Mn2FePtNi2 (P4mm, No. 99) was studied in MACE-MPA-0 (machine-learned potential), where its arithmetic mean of the Voigt and Reuss shear moduli equals 58.61 GPa, its Young's modulus (Voigt–Reuss–Hill average) equals 156.5 GPa, its elastic tensor component C11 equals 230.3 GPa, its elastic tensor component C12 equals 78.57 GPa, its elastic tensor component C13 equals 162.3 GPa and its elastic tensor component C33 equals 205.6 GPa.